Calculated properties

formula  symmetry  system  functional  remark  result  measured
CrCu2SbTe4  R-3m  1 + 1 superlattice  MACE-MPA-0 (machine-learned potential)  -  B0 35 GPa  -
MgSnSi2O6  -  sheet, two layers, parallel, Sn over Mg  HSE12  -  calculated Eg (direct) 2.840 eV  -
MAX-phase V2CGe  -  -  PET-MAD-S 1.6 (machine-learned potential)  -  formation energy per atom -0.56 eV atom⁻¹  -
TaLuN2  P63/mmc  -  HSE  doubtful: it includes the strain energy of another functional's geometry  formation energy per atom -1.64 eV atom⁻¹  -
Al2Zr6BC  Fm-3m  1 + 1 superlattice  GGA-PBEsol  -  formation energy per atom -0.48 eV atom⁻¹  -
ordered PtSn0.5Ge0.5O  Pc  2 + 2 superlattice  r²SCAN  -  mh* (harmonic average over directions) 1.593 m_e  -
ordered PbSe0.5S0.5  R-3m  2 + 2 superlattice  GGA-PBEsol  -  B0 57 GPa  -
ordered NbAl0.5Ga0.5  I-4m2  1 + 1 superlattice  r²SCAN  -  density of states within about 0.4 eV of the Fermi energy 0.328 states/eV per atom  -
ordered Ba0.5Ca0.5Ag2Ge2  P4/mmm  1 + 1 superlattice  GGA-PBEsol  -  density of states within about 0.4 eV of the Fermi energy 0.342 states/eV per atom  -
Sb2SSe2  -  sheet, two layers, turned 180°, Se over Se  rev-vdW-DF2  -  E_vac − E_VBM 5.50 eV  -
CdAt2  I-42d  -  PET-MAD-S 1.6 (machine-learned potential)  doubtful: it relaxed to a cell whose proportions differ from the given one's by over 8%  volume 43.7 Å³/atom  -
2H-AlN  -  -  r²SCAN  -  Voigt–Reuss–Hill shear modulus 133.9 GPa; modulus of elasticity (Hill average) 331.5 GPa; elastic stiffness constant C11 412.3 GPa; elastic stiffness constant C12 139.8 GPa; elastic stiffness constant C13 103.2 GPa; elastic stiffness constant C33 381.7 GPa  shear modulus 126 GPa (ceramic, hot-pressed), Young's modulus 320 GPa (ceramic, hot isostatically pressed), C11 410 GPa (wurtzite, 300 K), C12 140 GPa (wurtzite, 300 K), C13 99 GPa (wurtzite, 298 K), C33 395 GPa (hexagonal, single crystal, 298 K)